Computed values

Zr3AgZn2 in P4/mmm (+1.6% biaxial strain in the (001) plane, other dimensions held) was studied in DFT-r2SCAN, where its near-Fermi-level density of states (DOS, window half-width ≈ 0.2 eV) equals 0.646 states/eV per atom, its strain energy equals 6.868 meV per atom and its average of the two in-plane principal stresses (tension taken as positive) equals 3.471 GPa. Within DFT-r2SCAN, Be5Cu in F-43m is found to have a near-Fermi-level density of states (DOS, window half-width ≈ 0.2 eV) of 0.148 states/eV per atom, a Drude ħω_p (rms average over x, y and z) of 6.272 eV and a ρ × λ (directional average) of 11.88 10⁻¹⁶ Ω m².